{"formula": "Mn2Rb3Cl7", "sg": "No. 139", "case": "(112) face, outermost layer half a layer of Cl, subsurface Cl, Rb, half a layer of Cl and Mn", "xc": "r2SCAN+U+rVV10", "on-site magnetic moment μ of the outermost Mn atoms [μB]": 4.36}
{"formula": "Co2Fe2Ge", "sg": "No. 166", "case": "(0001) face, outermost layer half a layer of Ge, subsurface Co", "xc": "r2SCAN", "on-site magnetic moment μ of the outermost Co atoms [μB]": 1.97, "on-site magnetic moment μ of the outermost Fe atoms [μB]": 2.82}
{"formula": "Cu2O(SO4)", "sg": "C2/m", "case": "(11-1) surface, ending in half a plane of Cu over O, O, S and CuO2", "xc": "r2SCAN", "on-site magnetic moment μ of the outermost Cu atoms [μB]": 0.55}
{"formula": "MnSe2O6", "sg": "No. 14", "case": "(010) face, outermost layer O, subsurface O, Se, O and Mn", "xc": "r2SCAN+U", "on-site magnetic moment μ of the outermost Mn atoms [μB]": 2.55}
{"formula": "Ni2MnMg3", "sg": "No. 227", "case": "(100) face, outermost layer half a layer of Mn, subsurface 2 Ni", "xc": "r2SCAN", "on-site magnetic moment μ of the outermost Mn atoms [μB]": 4.01, "on-site magnetic moment μ of the outermost Ni atoms [μB]": 0.52}
{"formula": "Ru3CoY2", "sg": "No. 166", "case": "(01-12) face, outermost layer half a layer of CoRu, subsurface Y", "xc": "r2SCAN", "on-site magnetic moment μ of the outermost Co atoms [μB]": 1.85}
{"formula": "Mn6ZrGe6", "sg": "No. 191", "case": "(10-11) face, outermost layer 2 Ge, subsurface 3 Mn", "xc": "r2SCAN", "on-site magnetic moment μ of the outermost Mn atoms [μB]": 3.47}
{"formula": "V4SrO9", "sg": "No. 85", "case": "(100) face, outermost layer O, subsurface VO", "xc": "r2SCAN+U", "on-site magnetic moment μ of the outermost V atoms [μB]": 0.67}
{"formula": "Ru3TiO8", "sg": "No. 71", "case": "(110) face, outermost layer half a layer of Ti, subsurface O", "xc": "r2SCAN", "on-site magnetic moment μ of the outermost Ru atoms [μB]": 0.59}
{"formula": "VO", "sg": "Pmmn", "case": "(121) surface, ending in VO over VO", "xc": "r2SCAN+U", "on-site magnetic moment μ of the outermost V atoms [μB]": 2.08}
{"formula": "Hf2MnCo", "sg": "P4/mmm", "case": "(102) surface, ending in Hf2MnCo over Hf2MnCo", "xc": "r2SCAN", "on-site magnetic moment μ of the outermost Mn atoms [μB]": 3.89, "on-site magnetic moment μ of the outermost Co atoms [μB]": 0.61}
{"formula": "Rh5CrMg2B2", "sg": "No. 127", "case": "(001) face, outermost layer half a layer of Mg2CrB2, subsurface 5 Rh", "xc": "r2SCAN", "on-site magnetic moment μ of the outermost Cr atoms [μB]": 3.68}
{"formula": "MnGaSn", "sg": "I4/mmm", "case": "(001) surface, ending in Sn over Ga", "xc": "r2SCAN", "on-site magnetic moment μ of the outermost Mn atoms [μB]": 3.72}
{"formula": "Co4MnGe6", "sg": "No. 121", "case": "(101) face, outermost layer half a layer of MnGe, subsurface Ge", "xc": "r2SCAN", "on-site magnetic moment μ of the outermost Mn atoms [μB]": 4.10}
{"formula": "V3SrO9", "sg": "No. 20", "case": "(010) face, outermost layer 2 O, subsurface 2 V", "xc": "r2SCAN", "on-site magnetic moment μ of the outermost O atoms [μB]": 0.16}
{"formula": "RhNi4La", "sg": "No. 65", "case": "(110) face, outermost layer half a layer of LaNi, subsurface Ni", "xc": "r2SCAN", "on-site magnetic moment μ of the outermost Ni atoms [μB]": 0.76, "on-site magnetic moment μ of the outermost Rh atoms [μB]": 0.41}
{"formula": "ScMnFe", "sg": "Imma", "case": "(001) surface, ending in half a plane of Mn over Sc", "xc": "r2SCAN", "on-site magnetic moment μ of the outermost Mn atoms [μB]": 4.10, "on-site magnetic moment μ of the outermost Fe atoms [μB]": 2.27}
{"formula": "Co7Mo6 mu phase", "case": "(10-11) face, outermost layer Mo, subsurface Co", "xc": "r2SCAN", "on-site magnetic moment μ of the outermost Co atoms [μB]": 1.98}
{"formula": "freboldite (CoSe)", "case": "(10-10) face, outermost layer Se, subsurface 2 Co", "xc": "r2SCAN", "on-site magnetic moment μ of the outermost Co atoms [μB]": 1.75}
{"formula": "FeCo3Ga4", "sg": "P4/mmm", "case": "(110) surface, ending in FeCo3Ga4 over FeCo3Ga4", "xc": "r2SCAN", "on-site magnetic moment μ of the outermost Fe atoms [μB]": 2.67, "on-site magnetic moment μ of the outermost Co atoms [μB]": 1.47}
{"formula": "Cr2ThGe2", "sg": "No. 139", "case": "(101) face, outermost layer half a layer of Th, subsurface Cr", "xc": "r2SCAN", "on-site magnetic moment μ of the outermost Cr atoms [μB]": 3.34}
{"formula": "NiEuSi2", "sg": "No. 63", "case": "(110) face, outermost layer Eu, subsurface Si", "xc": "r2SCAN", "on-site magnetic moment μ of the outermost Eu atoms [μB]": 6.80}
{"formula": "AgFeS2O8", "sg": "No. 12", "case": "(110) face, outermost layer O, subsurface S and O", "xc": "r2SCAN+U", "on-site magnetic moment μ of the outermost Fe atoms [μB]": 3.87}
{"formula": "NaNd2OsO6", "sg": "P21/c", "case": "(11-3) surface, ending in O over 2 O", "xc": "r2SCAN", "remark": "4f moments left out", "on-site magnetic moment μ of the outermost Os atoms [μB]": 1.18}
{"formula": "FeCo3Ga2", "sg": "P4/mmm", "case": "(110) surface, ending in FeCo3Ga2 over FeCo3Ga2", "xc": "r2SCAN", "on-site magnetic moment μ of the outermost Fe atoms [μB]": 3.11, "on-site magnetic moment μ of the outermost Co atoms [μB]": 1.61}
{"formula": "GdMoO4", "sg": "I41/amd", "case": "(110) surface, ending in 2 O over GdMo", "xc": "r2SCAN+U", "on-site magnetic moment μ of the outermost Gd atoms [μB]": 6.84, "on-site magnetic moment μ of the outermost Mo atoms [μB]": 0.41}
{"formula": "BaMnF4", "sg": "Cmc21", "case": "(010) surface, ending in F over F and Ba", "xc": "r2SCAN+U", "on-site magnetic moment μ of the outermost Mn atoms [μB]": 4.16}
{"formula": "V5La4Si4O22", "sg": "No. 12", "case": "(010) face, outermost layer half a layer of V2O12, subsurface La4V3Si4O10", "xc": "r2SCAN", "on-site magnetic moment μ of the outermost V atoms [μB]": 1.59}
{"formula": "Ba2MnTeO6", "sg": "Fm-3m", "case": "(100) surface, ending in half a plane of Ba over O", "xc": "r2SCAN+U", "on-site magnetic moment μ of the outermost Mn atoms [μB]": 4.04}
{"formula": "Mn3Cd2O8", "sg": "No. 12", "case": "(100) face, outermost layer Cd, subsurface 4 O", "xc": "r2SCAN+U", "on-site magnetic moment μ of the outermost Mn atoms [μB]": 2.61}
{"formula": "CeTeCl", "sg": "No. 62", "case": "(001) face, outermost layer Cl, subsurface Ce", "xc": "r2SCAN+rVV10", "on-site magnetic moment μ of the outermost Ce atoms [μB]": 1.01}
{"formula": "SrMnSbF", "sg": "P4/nmm", "case": "(101) surface, ending in Sb over MnF", "xc": "r2SCAN", "on-site magnetic moment μ of the outermost Mn atoms [μB]": 4.16}